Computed values

CsBaFe2O3N (space group P-1) by r²SCAN => density 5.32 g/cm³, cohesive energy 4.75 eV/atom
TaOs3 intermetallic (space group Pm-3m) by r²SCAN => net magnetic moment 0.00 μB/atom
Mo2Ni3Si (space group R-3m) by r²SCAN => largest atomic moment 0.36 μB, magnetisation 0.19 T, size of the spin polarisation at Fermi level 7 %, lead of parallel spins over the best other order 5 meV per magnetic atom
Cs2Ni2As2O3(AsO4)2 (space group P1) by HSE => formation energy -1.48 eV/atom
SrMg3GeN4 (space group Cm) by r²SCAN => volume 13.1 Å³/atom
ThNbN2 (space group R-3m) by r²SCAN => density 10.93 g/cm³, energy above competing phases 213 meV/atom, cohesive energy 6.87 eV/atom, states at Fermi level 0.35 per eV per atom
lithium cadmium titanium chloride LiCd9Ti4Cl26 (space group R3) by r²SCAN+U+rVV10 => formation energy -1.48 eV/atom
NiMn2Cr3O8 (space group R-3m) by r²SCAN => density 5.12 g/cm³, energy above competing phases 41 meV/atom, cohesive energy 5.28 eV/atom, states at Fermi level 0.29 per eV per atom
rubidium copper cobalt fluoride Rb2CuCoF6 (space group Cmmm) by PBEsol+DMFT at 600 K => magnetic ions' share of the states at the poorer edge of the gap by DMFT, taken as 0 if there is no gap or a wide band sets it 47 %, mean lasting moment of the Co atoms by DMFT 2.9 μB
radium strontium iodide RaSr2I6 (space group P31m) by DD-RSH-CAM with spin-orbit coupling => theoretical excess of the least direct gap over the band gap by DD-RSH-CAM 0.00 eV
rubidium palladium arsenide Rb2PdAs2 (space group Cmcm) by r²SCAN => formation energy -0.62 eV/atom
TcO(SO4)·H2O (space group P-1) by r²SCAN => largest atomic moment 1.47 μB, lead of parallel spins over the best other order -176.8 meV per magnetic atom
yttrium copper silicide YCuSi (space group P63/mmc) by r²SCAN => shear modulus 61.5 GPa, Young's modulus 153 GPa
YOI (space group P4/nmm) by GGA-PBE => density 4.77 g/cm³, energy above competing phases -89 meV/atom, cohesive energy 5.61 eV/atom
HSCl (space group P-4) by r²SCAN+D4 => density 2.01 g/cm³, energy above competing phases 201 meV/atom
Mn2O3 (manganic oxide) (space group Pmmn) by r²SCAN+U => net magnetic moment 0.00 μB/atom